r2SCAN+rVV10 run on clean W(110) surface, Ga atom (bonded to 3 C, and to 3 W of the surface) of intact adsorbed GaMe3, coverage = 0.88/nm2 (remark: at best metastable, as a reacted form is lower) finished: shortest Ga–C bond length = 1.98 angstrom, d_max(Ga–C) = 2.12 angstrom, shortest Ga(adsorbate)–W(surface) bond length = 2.72 angstrom, longest Ga–W bond length to the surface = 2.75 angstrom, height above the topmost non-hydrogen atom of the adsorbate-free surface = 2.2 angstrom